Calculated properties

* CsWBr6 (R-3m): r2SCAN+SOC atomic volume 35.1 Å3/atom
* Be2Hg2Se3Te (R3m): PET-MAD-S 1.6 (machine-learned potential) (remark: without LO-TO splitting) highest Γ-point phonon frequency 558 cm^-1
* Au2TiYGe2 (P3m1, no. 156): MACE-MPA-0 (machine-learned potential) C44 50.08 GPa, polycrystalline Poisson's ratio ν (Hill average) 0.316, isotropic aggregate V_P 3.849 km s⁻¹, transverse acoustic velocity v_T in polycrystalline form 1.995 km s⁻¹, Debye temperature derived from elastic moduli 247.3 K
* SnCs2Cl5I (I4mm, no. 107), on the lattice of Cs2GeCl5I: r2SCAN meta-GGA lowest zone-center optical phonon frequency (negative if imaginary) 37.09 cm^-1, average high-frequency dielectric constant 3.061, long-wavelength index of refraction (isotropic average) 1.750
* MgHg4STe4 (Imm2): LDA (VWN) theoretical E_gap 0.00 eV
* Zn2Cu3Y (Cmmm, no. 65): r2SCAN meta-GGA ρ(300 K) 14.4 μΩ-cm
* Cd3Mg2SeTe4 (R3m, no. 160), +2.4% biaxial strain in the (10-10) plane: PET-MAD-S 1.6 (machine-learned potential) atomic volume 34.0 Å3/atom
* AgLaMgGe2 (F222, no. 22): HSE06 hybrid DFT atomic volume 21.6 Å3/atom
* PtCu3 (R-3m, no. 166), on the lattice of Cu3Ni: r2SCAN meta-GGA electronic density of states near the Fermi level (within about 0.2 eV) 0.349 states/eV per atom, ⟨v_F⟩ 8.042 10⁵ m/s
* Fe2CrCSn (P4/mmm, no. 123), +3% uniaxial strain along [001]: DFT (PBEsol) atomic volume 11.5 Å3/atom
* SnLu2Se (R-3m, no. 166): PET-OMat-S (machine-learned potential) ΔH_f -1.10 eV per atom
* Zn5Ti (P2/m, no. 10): SOGGA atomic volume 14.1 Å3/atom